Calculated properties

Crystal  Space group  System  Method  Nearest-neighbour P–Ge distance, charge state 0 [Å]  off-center distance of the P dopant, charge state 0 [Å]  Nearest-neighbour P–Ge distance, charge state -1 [Å]  off-center distance of the P dopant, charge state -1 [Å]
Ge4SeS3  P-1, no. 2  P at the Se position, alloy with ordered site occupancies  DD-RSH-CAM  2.38  0.13  2.44  0.07